Simulation summary

B2 ZrRu [Pm-3m] by DFT-LDA => formation enthalpy -0.66 eV per atom [lab value: formation enthalpy -150 kJ/mol (calorimetry)]
hexagonal TiWTe4 [P-6m2] by PET-MAD-S 1.6 (machine-learned potential) (remark: doubtful: it includes the strain energy of another functional's geometry) => formation enthalpy -0.40 eV per atom
orthorhombic NiRuGe2 [Pmn2_1] by r2SCAN meta-GGA => formation enthalpy -0.30 eV per atom
tetragonal ordered Hf0.6Ti0.4O2 [I4/mmm] by MACE-MPA-0 (machine-learned potential) => formation enthalpy -3.35 eV per atom
MnFe3 [Pm-3m] by GGA-PBE (remark: doubtful) => formation enthalpy 0.12 eV per atom
orthorhombic ordered W0.25Mo0.75Se0.5Te1.5 [Imm2] by rVV10 => formation enthalpy -0.22 eV per atom
trigonal ReWS3Se [P3m1] by GGA-PBE (remark: doubtful: it includes the strain energy of another functional's geometry) => formation enthalpy -0.48 eV per atom
PbMoCSn [P3m1] by PET-OMat-S (machine-learned potential) => formation enthalpy 0.88 eV per atom
tetragonal BiRuSr2O6 [P4/mmm] by r2SCAN meta-GGA (remark: doubtful: it includes the strain energy of another functional's geometry) => formation enthalpy -1.92 eV per atom
trigonal BaBSiH [P3m1] by MS2 (remark: doubtful: it includes the strain energy of another functional's geometry) => formation enthalpy -0.15 eV per atom
orthorhombic MoTiN2 [Pmm2] by PET-MAD-S 1.6 (machine-learned potential) => formation enthalpy -1.26 eV per atom
orthorhombic SnAgCa2 [Amm2] by GGA-PBEsol => formation enthalpy -0.49 eV per atom
Au3CuSn4 [Pmma] by GGA-PBEsol => formation enthalpy -0.16 eV per atom
cubic ScNaRb2F6 [Fm-3m] by GGA-PBEsol => formation enthalpy -3.32 eV per atom
hexagonal PbAg2 [P6/mmm] by MACE-MPA-0 (machine-learned potential) => formation enthalpy 0.11 eV per atom
cubic manganese disulfide (MnS2) [Pa-3] by r2SCAN meta-GGA (remark: doubtful: it includes the strain energy of another functional's geometry) => formation enthalpy -0.53 eV per atom [lab value: MnS2 (hauserite, Pa-3): formation enthalpy -223.8 kJ/mol (298.15 K)]